1. MoO2Br2 + HBr → MoO(OH)Br3 (addition, gas phase): ωB97X-D3(BJ) Hirshfeld atomic charge q(Mo) in the product 0.80 e